Computed values

* clean Ru(0001) surface, HfI4 adsorbed on a full inhibitor layer of 3-hexyne (bound by hexyne → C6H9* + ½ H2; 3.2 per nm²), 1.57 nm² supercell: r²SCAN+rVV10 (remark: not checked against measurements) adsorption energy of the intact molecule, negative when bound -0.59 eV